* CH3O adsorbed on Rh(111) precovered with 3.0 PF3 per nm², 1.01 nm² cell: rev-vdW-DF2 minimum adsorbate–surface O–Rh distance 2.10 Å, C–H bond distance in the adsorbate 1.10 Å, C–O bond distance in the adsorbate 1.44 Å